Computed values

monoclinic Al5Ni3Pt2 (C2/m), +1.5% biaxial strain in the (001) plane by DFT (r2SCAN) → density of states within about 0.2 eV of the Fermi energy 0.372 states/eV per atom, E_strain 5.742 meV/atom, average in-plane normal stress (+ tensile, − compressive) 4.752 GPa